With r2SCAN+U, we obtain for manganous ferrite [R-3] a maximum atomic magnetic moment μ_max of 4.01 μB, a magnetisation μ0M of 0.00 T and an energy of the lowest non-ferromagnetic order relative to the ferromagnetic state of -274 meV per magnetic atom. Experimentally, MnFe2O4 (Fd-3m) has a saturation magnetisation of 0.52 T (298 K). Experimentally, MnFe2O4 (spinel, Fd-3m) has an ordered moment of 4.6 μB (for Mn, 4.2 K, tetrahedral A-site average, about 81% Mn, rest Fe, neutron diffraction).
With r²SCAN, we obtain for ZnCrN2 [Pna21] a maximum atomic magnetic moment μ_max of 1.70 μB, a magnetisation μ0M of 0.52 T, a modulus of the electron spin polarization P(EF) of 100 % and an energy of the lowest non-ferromagnetic order relative to the ferromagnetic state of 52.1 meV per magnetic atom.